Simulation summary

A Si-on-N antisite in β-Si3N4 (q = +2, C1 with pseudo-C3 symmetry) was studied in DFT (r2SCAN), where its Si-N bond distance at the defect site equals 1.891 Å and its net μ_spin equals 1 μ_B.